DFT results

crystal; space group; system; theory; remark; kL (T = 200 K) [W/m·K]; kL (T = 400 K) [W/m·K]; kL (T = 600 K) [W/m·K]
zinc-blende carborundum; -; palladium atom occupying a carbon lattice site, N_defect = 1e20 cm^-3, charge state +2, free-carrier scattering omitted; PBEsol (partly with r2SCAN force constants) + T-matrix and Boltzmann transport; "the same calculation in r2SCAN missed its lab check on dopants that give free carriers; the defect's scattering is probably a little low; may not be converged in the phonon mesh; from a small supercell, whose images affect the defect strongly"; 231; 155; 116
ZB gallium(III) arsenide; -; V_As, N_defect = 1e20 cm^-3, charge state +3, free-carrier scattering omitted; HSE06 (partly with r2SCAN force constants) + T-matrix and Boltzmann transport; "the same calculation in r2SCAN missed its lab check on dopants that give free carriers; the defect's scattering is probably a little low; a lower structure may have been missed; this charge state may not be the stable one"; 21.7; 14.0; 10.6
zinc-blende GeSi; -; phosphorus atom occupying a germanium lattice site, modeled as ordered, q = +1 defects at 1E20/cm³, no phonon scattering by electrons or holes; PBEsol (partly with r2SCAN force constants) + T-matrix and Boltzmann transport; "the same calculation in r2SCAN missed its lab check on dopants that give free carriers; the real, disordered material conducts heat much less well"; 118; 60.0; 40.0
β-Si3N4; P63/m; interstitial Zn, charge +2, no free-carrier scattering, 1e20 defects/cm³, averaged over directions; HSE06 (partly with r2SCAN force constants) + T-matrix and Boltzmann transport; "the same calculation in r2SCAN missed its lab check on dopants that give free carriers; the defect's scattering is probably a little low; this method makes the pure crystal's conductivity far too high; rough, as an atom is too loosely held to be harmonic"; 189; 95.7; 63.4
diamond (carbon); -; substitutional tellurium, defect charge -1, spin moment 1 μB, off-site Te configuration, n_def = 1×10²⁰ cm⁻³, scattering by free carriers excluded; PBEsol (partly with r2SCAN force constants) + T-matrix and Boltzmann transport; "the same calculation in r2SCAN missed its lab check on dopants that give free carriers; leaves out scattering by the defect's spin or reorientation; from a small supercell, whose images affect the defect strongly"; 499; 290; 276
alpha-gallia; R-3c; sodium atom occupying a gallium lattice site, -2 charge state, 1 × 10²⁰ defects per cm³, excluding scattering by free carriers, isotropic average; HSE06 (partly with r2SCAN force constants) + T-matrix and Boltzmann transport; "the same calculation in r2SCAN missed its lab check on dopants that give free carriers; the defect's scattering is probably a little low"; 22.2; 10.0; 6.69
ZnInGaO4; R3m; vacancy on O's site, ordered model, (3 Ga + 1 Zn)-coordinated O site, neutral, 1e20 defects/cm³, averaged over directions; HSE06 (partly with r2SCAN force constants) + T-matrix and Boltzmann transport; "the same calculation in r2SCAN missed its lab check; the real, disordered material conducts heat much less well; a lower structure may have been missed; this charge state may not be the stable one"; 35.4; 15.7; 10.2
w-aluminium nitride; -; tungsten atom occupying an aluminum lattice site, defect conc. 1E20/cm3, q = +1, 2 unpaired e⁻, directional avg., excl. free-carrier scattering; HSE06 (partly with r2SCAN force constants) + T-matrix and Boltzmann transport; "the same calculation in r2SCAN missed its lab check on dopants that give free carriers; the defect's scattering is probably a little low; leaves out scattering by the defect's spin or reorientation"; 131; 89.2; 66.8
cubic aluminium arsenide; -; tin atom occupying an arsenic lattice site, N_defect = 1e20 cm^-3, charge state -1, free-carrier scattering omitted; HSE06 (partly with r2SCAN force constants) + T-matrix and Boltzmann transport; "the same calculation in r2SCAN missed its lab check on dopants that give free carriers; the defect's scattering is probably a little low"; 61.7; 34.7; 24.6
zinc-blende boron monophosphide; -; oxygen atom occupying a phosphorus lattice site, charge 0, 1 unpaired e⁻, defect conc. 1E20/cm³; PBEsol (partly with r2SCAN force constants) + T-matrix and Boltzmann transport; "the same calculation in r2SCAN missed its lab check; leaves out scattering by the defect's spin or reorientation; from a small supercell, whose images affect the defect strongly"; 381; 180; 126
BN; F-43m; interstitial Ni, charge +2, 2 unpaired electrons, no free-carrier scattering, 1e20 defects/cm³; r2SCAN + T-matrix and Boltzmann transport; "this method missed its lab check on dopants that give free carriers; the defect's scattering is probably a little low; leaves out scattering by the defect's spin or reorientation; rough, as a distortion around the defect is nearly unstable"; 368; 218; 195
α-Al2O3; R-3c; Cu on Al's site, neutral, 2 unpaired electrons, 1e20 defects/cm³, averaged over directions; r2SCAN + T-matrix and Boltzmann transport; "this method missed its lab check; leaves out scattering by the defect's spin or reorientation"; 61.7; 24.7; 16.1